r2SCAN predicts that cubic Cs$_{2}$KSbF$_{6}$ (Fm-3m, no. 225) has an E$_{f}$ of -2.79 eV per atom.

r2SCAN gives MnPt2Al4 (R-3m) an average volume per atom of 15.4 Å³ per atom.

r²SCAN+rVV10 predicts that the (0001) surface of Bi4SnTe7 (P-3m1) has a surface energy σ of 0.16 J m-2.

AFQMC on cohesion (against r²SCAN) gives tetragonal Ga$_{2}$SiSe (I-42d, no. 122) a ΔE$_{coh}$ (AFQMC − DFT) of 0.08 eV per atom.

r2SCAN gives antiperovskite Ti$_{3}$TlC a maximum local moment m$_{max}$ of 0.27 μ_B, a magnetization of 0.00 T, an absolute spin polarisation at the Fermi level of 0.00 % and a ferromagnetic stabilization energy relative to the lowest competing magnetic order of -6 meV per magnetic atom.

In the lab, In2O3 (bixbyite) shows a band gap of 2.7 eV (approximate, at zone centre, ARPES). GW (G₀W₀@r²SCAN) gives In2O3 (Ima2) a calculated energy gap of 2.00 eV.

r²SCAN+rVV10 predicts that rhombohedral KNa$_{4}$Cl$_{5}$ (R-3m, no. 166) has a density of 2.21 g/cc, a decomposition energy ΔE$_{d}$ (compound minus competing phases) of 11 meV per atom and an atomization energy per atom of 3.37 eV per atom.

r2SCAN predicts that the (010) surface of Sc4AgAl3 (Pmmm) has a surface energy σ of 1.34 J m-2.